Calculations on the N-F pair (NO–FO) in rutile tin dioxide (P42/mnm) (charge +1, spin 1/2, about C2v symmetry, nucleus: F with 3 Sn at 2.16 to 2.24 Å, part of the defect, 2.66 Å from the atom with the most spin) with DD-PBE0 on HSE06 geometries yield an isotropic part of the fluorine-19 hyperfine coupling of -32.4 MHz, a ¹⁹F axial hyperfine parameter (A∥ − a_iso)/2 of 2.99 MHz and a N↑ − N↓ in the atom's Voronoi cell of -0.003 electrons.

Calculations on F on O's site next to La on Hf's site in HfZrO4 (Pc) (polar orthorhombic phase, Hf and Zr in alternate (001) planes, charge +1, spin 1/2, on the O site with 1 Hf and 2 Zr at a mean 2.11 Å, about C1 symmetry, nucleus: F with 2 Zr at 2.12 to 2.21 Å and 1 La at 2.45 Å, part of the defect, 3.41 Å from the atom with the most spin) with DD-PBE0 on HSE06 geometries (remark: a lower, rearranged state exists) yield an isotropic part of the fluorine-19 hyperfine coupling of 0.39 MHz, a ¹⁹F axial hyperfine parameter (A∥ − a_iso)/2 of 1.33 MHz and a N↑ − N↓ in the atom's Voronoi cell of 0.000 electrons.

With HSE06, we obtain for the Ge-F pair (GeZr–FO) in baddeleyite (zirconia) (charge 0, spin 1/2, on the O site with 3 Zr at a mean 2.09 Å, about C1 symmetry, nucleus: F with 2 Zr at 2.10 to 2.22 Å, part of the defect, 2.48 Å from the atom with the most spin) (remark: this charge is never the stable one; in a test radical the isotropic part was over 25% off the all-electron value) an isotropic part of the fluorine-19 hyperfine coupling of 296 MHz and a ¹⁹F axial hyperfine parameter (A∥ − a_iso)/2 of 41.7 MHz.

With HSE06, we obtain for the F-Al pair (FO–AlHf) in o-hafnium oxide (Pca21) (charge -1, spin 1/2, on the O site with 3 Hf at a mean 2.10 Å, about C1 symmetry, nucleus: F with 1 Al at 1.94 Å and 2 Hf at 2.40 to 2.47 Å, part of the defect, 2.47 Å from the atom with the most spin) (remark: this charge is never the stable one; the electron may be partly the host's own; in a test radical the isotropic part was over 25% off the all-electron value) an isotropic part of the fluorine-19 hyperfine coupling of 248 MHz and a ¹⁹F axial hyperfine parameter (A∥ − a_iso)/2 of 27.6 MHz.